Simulation summary

We ran LDA on IrPtBa2Sb2 [P-6m2] and found that its softest optical mode frequency at q = 0 (negative if unstable) is 48.05 cm-1.
When MgCdSeTe [R3m] is calculated with PET-OMat-S+D3(BJ) (machine-learned potential), the GH is 12.95 GPa, the Young's modulus (Voigt–Reuss–Hill average) is 35.29 GPa, the elastic stiffness constant C11 is 66.08 GPa, the elastic stiffness constant C12 is 35.02 GPa, the elastic stiffness constant C13 is 29.77 GPa and the elastic stiffness constant C33 is 64.28 GPa.
We ran r2SCAN on Zn4Au4Sr5BaAs8 [C2/m] and found that its minimum first-shell distance around Au is 2.530 Å and its distance from Au to its farthest first-shell neighbor is 2.578 Å.
We ran optPBE-vdW on PdAg2Sn4 [C2/m] and found that its density of states within about 0.2 eV of the Fermi energy is 0.417 states/eV per atom.
When Co2PtIr2Al3 [Pmm2] is calculated with PBEsol, the magnetic moment is 0.17 μ_B/atom.
When Co2RuNi2Al5 [P4mm] (-4.5% uniaxial strain along [001], other dimensions held) is calculated with PBEsol, the magnetic moment is 0.02 μ_B/atom.
When C4F4S3 [P-1] is calculated with HSE06+D3(BJ) (remark: doubtful: the cell isn't fully relaxed), the calculated minimum direct band gap is 3.668 eV and the hole eff. mass (directional harmonic avg.) is 7.666 m_e.
When AlCu4La5 [P4/mmm] is calculated with r2SCAN, the calculated band gap Eg is 0.00 eV.
When Ni3Pt4Os [I4/mmm] is calculated with WC, the density of states within about 0.2 eV of the Fermi energy is 1.593 states/eV per atom, the spin polarization near the Fermi level is -30.14 % and the maximum spin magnetic moment on a single atom is 0.539 μ_B.
When Y4PbCaO8 [F-43m] is calculated with HSE06, the ΔHf is -3.24 eV/atom.
We ran r2SCAN on Cu2Li2O3 [I4_1/amd] and found that its density is 3.821 g/cm³, its mean nearest-neighbour (NN) spacing is 1.862 Å, its lattice constant a is 5.783 Å, its unit-cell parameter c is 9.821 Å and its mean bond length between the Li site and its 2 nearest neighbours is 1.836 Å.
We ran HISS on InNb2 [I4/mmm] (remark: without LO-TO splitting) and found that its highest phonon wavenumber at q = 0 (without LO–TO splitting) is 228 cm-1.
When ZrMoTiS3Se3 [R3] is calculated with rev-vdW-DF2, the ΔHf is -1.10 eV/atom.
When Cr2BaO5 [Pmmn] (under uniaxial strain of +4.5% in the [001] direction, other dimensions fixed) is calculated with HSE06, the magnetic moment is 0.00 μ_B/atom.
When MgUBa2S6 [Fm-3m] is calculated with N12-SX, the calculated minimum direct band gap is 2.161 eV.
We ran HSE06 on NaNCO [Cm] and found that its calculated band gap Eg is 6.13 eV.
We ran r2SCAN on Zn2Cd3MgSe6 [Cm] (biaxially strained by -0.5% in the (001) plane) and found that its average volume per atom is 26.2 Å^3/atom.
We ran r2SCAN on Ga6ScMg5La3 [F222] and found that its calculated band gap Eg is 0.00 eV.
We ran r2SCAN on AuRb4I2Cl [Imma] and found that its hole eff. mass (directional harmonic avg.) is 3.717 m_e and its relative energy E_rel (reference: P2/m ordering) is 4.531 meV/atom.
We ran MACE-MPA-0 (machine-learned potential) on MnCo2Ni9 [I4/mmm] (I4/mmm order with 67% unlike pairs) and found that its average volume per atom is 11.1 Å^3/atom.
When Zn2InSb2 [I4/mmm] (+2.4% biaxial strain in the (110) plane, other dimensions held) is calculated with LDA (VWN), the density of states within about 0.2 eV of the Fermi energy is 0.317 states/eV per atom.
We ran PBEsol+D3(BJ) on BiMgCsBr6 [P-31c] (remark: doubtful: it includes the strain energy of another functional's geometry) and found that its ΔHf is -1.65 eV/atom.
When Cu2CdSnTe4 [Pmm2] is calculated with PBEsol, the ΔHf is -0.15 eV/atom.
When NbCuNi [Pma2] is calculated with r2SCAN, the average volume per atom is 13.1 Å^3/atom.